Calculated properties

When the gas-phase reaction NiCl2(C2H4) → NiCl2 + C2H4 is calculated with CCSD(T)//PBE0-D3(BJ) (remark: the program warned about an electronic state), the bond dissociation enthalpy at 298 K is 77.0 kJ/mol.
When polar orthorhombic (Pca21) ZrO2 with Ca on 3.12% of the cation sites and Ta on 6.25% of the cation sites (stress-free, one quasi-random Zr29Ta2CaO64 cell) is calculated with r2SCAN+rVV10, the average Born effective charge of Ta is 6.30 e, the average Born effective charge of Zr is 5.38 e, the average Born effective charge of Ca is 2.58 e and the average Born effective charge of O is -2.67 e.
When the OH + F⁺ + 2e⁻ channel in the electron ionization of gas-phase HOF is calculated with CCSD(T)//ωB97X-D3(BJ) (remark: not checked against measurements), the thermochemical threshold Eth(0 K) is 19.32 eV.
When Hf₅NiSb₃ [#193] (r2SCAN-relaxed structure) is calculated with r2SCAN + SOC, the specific Sharvin conductance, (0001) plane is 0.553 ×10¹⁵ S/m², the specific Sharvin conductance, (101̄0) plane is 0.237 ×10¹⁵ S/m², the specific Sharvin conductance, (112̄0) plane is 0.237 ×10¹⁵ S/m² and the specific Sharvin conductance, (101̄1) plane is 0.468 ×10¹⁵ S/m².